Simulation summary

DFT (PBEsol) predicts that Sn₃Si₃N₈ [R-3m, No. 166] has a speed of sound (shear waves, polycrystal) of 4.727 km s⁻¹ and a Debye characteristic temperature from elastic data of 710.2 K.
hybrid DFT (HSE06) gives BiGaO₄ [Cmmm, No. 65] a speed of sound (shear waves, polycrystal) of 3.278 km s⁻¹ and a Debye characteristic temperature from elastic data of 481.1 K.
DFT (PBEsol) predicts that ZnHgCd₂Se₄ [I-4, No. 82] has a speed of sound (shear waves, polycrystal) of 1.681 km s⁻¹ and a Debye characteristic temperature from elastic data of 188.4 K.
MACE-MPA-0 (machine-learned potential) predicts that Pt₅IrNb₂ [I4/mmm, No. 139] has a speed of sound (shear waves, polycrystal) of 2.406 km s⁻¹ and a Debye characteristic temperature from elastic data of 320.2 K.
DFT (r2SCAN) predicts that RuFrCl₆ [R-3, No. 148] (remark: not the ground state) has a speed of sound (shear waves, polycrystal) of 1.121 km s⁻¹ and a Debye characteristic temperature from elastic data of 120.5 K.
DFT (PBEsol) predicts that CrB-type AlHf has a speed of sound (shear waves, polycrystal) of 2.893 km s⁻¹ and a Debye characteristic temperature from elastic data of 361.2 K.
DFT (PBEsol) predicts that Nb₂InAlO₈ [P2, No. 3] has a speed of sound (shear waves, polycrystal) of 3.532 km s⁻¹ and a Debye characteristic temperature from elastic data of 530.2 K.
MACE-MPA-0 (machine-learned potential) predicts that Al₄Co₅MnFe₂ [I4/mmm, No. 139] has a speed of sound (shear waves, polycrystal) of 3.882 km s⁻¹ and a Debye characteristic temperature from elastic data of 561.7 K.
PET-MAD-S 1.6 (machine-learned potential) gives InScY₄N₆ [Pm, No. 6] a speed of sound (shear waves, polycrystal) of 4.140 km s⁻¹ and a Debye characteristic temperature from elastic data of 568.4 K.
HSEsol gives Al₂CuCo [Imm2, No. 44] a speed of sound (shear waves, polycrystal) of 3.162 km s⁻¹ and a Debye characteristic temperature from elastic data of 462.0 K.
SevenNet-l3i5 (machine-learned potential) predicts that Ni₃Ir₃Fe₃VNb₂ [P-1, No. 2] has a speed of sound (shear waves, polycrystal) of 2.289 km s⁻¹ and a Debye characteristic temperature from elastic data of 325.3 K.
DFT (PBEsol) predicts that Ta₂AlLaO₈ [P2/m, No. 10] has a speed of sound (shear waves, polycrystal) of 3.103 km s⁻¹ and a Debye characteristic temperature from elastic data of 449.3 K.
EAM (force field) gives Ti6Mo3WAl2 [I4mm] (remark: doubtful: it relaxed to a cell whose proportions differ from the given one's by over 8%) a speed of sound (shear waves, polycrystal) of 2.883 km s⁻¹ and a Debye characteristic temperature from elastic data of 374.6 K.
DFT (PBEsol) gives TaLa₂LiS₄O₂ [P1, No. 1] a speed of sound (shear waves, polycrystal) of 2.205 km s⁻¹ and a Debye characteristic temperature from elastic data of 273.5 K.
PET-OMat-S (machine-learned potential) predicts that Zn₂HgCdTeSe₃ [Cm, No. 8] has a speed of sound (shear waves, polycrystal) of 1.763 km s⁻¹ and a Debye characteristic temperature from elastic data of 192.8 K.
DFT (PBEsol) predicts that B₄PAsSb₂ [R3m, No. 160] has a speed of sound (shear waves, polycrystal) of 4.408 km s⁻¹ and a Debye characteristic temperature from elastic data of 583.7 K.
DFT (r2SCAN) gives CuTa₃ [Cmmm, No. 65] a speed of sound (shear waves, polycrystal) of 1.926 km s⁻¹ and a Debye characteristic temperature from elastic data of 253.5 K.
DFT (PBEsol) predicts that Na2BiInS4 [P2/m] has a speed of sound (shear waves, polycrystal) of 2.435 km s⁻¹ and a Debye characteristic temperature from elastic data of 286.5 K.
DFT (PBEsol) gives PdCs₂Se₂ [Immm, No. 71] a speed of sound (shear waves, polycrystal) of 1.397 km s⁻¹ and a Debye characteristic temperature from elastic data of 148.3 K.
DFT (PBEsol) predicts that Al₈PAs₇ [R3m, No. 160] has a speed of sound (shear waves, polycrystal) of 3.367 km s⁻¹ and a Debye characteristic temperature from elastic data of 394.9 K.
PET-OMAD-S (machine-learned potential) predicts that PbCd₅Se₆ [C2/m, No. 12] has a speed of sound (shear waves, polycrystal) of 1.960 km s⁻¹ and a Debye characteristic temperature from elastic data of 228.3 K.
MACE-MPA-0 (machine-learned potential) gives Ga₅AlMg₂Ba₂ [C222, No. 21] a speed of sound (shear waves, polycrystal) of 2.399 km s⁻¹ and a Debye characteristic temperature from elastic data of 273.0 K.
PET-OMAD-S (machine-learned potential) predicts that Ti3VC4 [Pm-3m] has a speed of sound (shear waves, polycrystal) of 5.435 km s⁻¹ and a Debye characteristic temperature from elastic data of 845.2 K.
DFT (PBEsol) gives CdAg₂SiSSe₃ [Cm, No. 8] a speed of sound (shear waves, polycrystal) of 1.723 km s⁻¹ and a Debye characteristic temperature from elastic data of 200.6 K.
DFT (r2SCAN) predicts that Sn₂GeSiO₈ [Cmmm, No. 65] has a speed of sound (shear waves, polycrystal) of 4.517 km s⁻¹ and a Debye characteristic temperature from elastic data of 688.6 K.
DFT (PBEsol) gives Pd₅Co₄ [I4/mmm, No. 139] a speed of sound (shear waves, polycrystal) of 2.812 km s⁻¹ and a Debye characteristic temperature from elastic data of 398.9 K.
PET-OMat-S+D3(BJ) (machine-learned potential) predicts that AlGa₄As₃N₂ [C2, No. 5] has a speed of sound (shear waves, polycrystal) of 3.311 km s⁻¹ and a Debye characteristic temperature from elastic data of 423.5 K.
PET-MAD-S 1.6 (machine-learned potential) predicts that Al₄In₂N₃P₃ [Cm, No. 8] has a speed of sound (shear waves, polycrystal) of 3.806 km s⁻¹ and a Debye characteristic temperature from elastic data of 495.9 K.
DFT (PBEsol) predicts that AlIn₄AsP₄ [R3m, No. 160] has a speed of sound (shear waves, polycrystal) of 2.680 km s⁻¹ and a Debye characteristic temperature from elastic data of 305.0 K.
DFT (PBEsol) gives Ag2SiO3 [P21/c] a speed of sound (shear waves, polycrystal) of 1.841 km s⁻¹ and a Debye characteristic temperature from elastic data of 259.0 K.
DFT (PBEsol) predicts that Ba₂B₂S₅ [P1, No. 1] has a speed of sound (shear waves, polycrystal) of 1.712 km s⁻¹ and a Debye characteristic temperature from elastic data of 188.8 K.
DFT (PBEsol) predicts that Fe3PbSn2 [P6/mmm] (remark: not the ground state) has a speed of sound (shear waves, polycrystal) of 2.453 km s⁻¹ and a Debye characteristic temperature from elastic data of 312.2 K.